Calculated properties

| Formula | Space group | System | Functional | Result |
|---|---|---|---|---|
| ordered SnSSe<sub>0.5</sub>Te<sub>0.5</sub> | P3m1, trigonal | - | PBE+D3(BJ) | average DOS within approximately ±0.2 eV of the Fermi level 0.235 states/eV per atom |
| Ag1 Pb1 Pt1 | Imma, orthorhombic | +2.25% shear strain between [010] and [100] | LDA | average DOS within approximately ±0.2 eV of the Fermi level 0.644 states/eV per atom; strain energy 0.578 meV/atom; shearing stress (τ) 0.420 GPa |